r²SCAN+rVV10 gives triclinic SmB₆O₈[B(OH)₃](OH)₅ (space group #2) an energy of formation of -2.2 eV/atom.
r²SCAN+U+rVV10 gives CsHg2MnBr8 (space group P-1) an energy of formation of -0.9 eV/atom.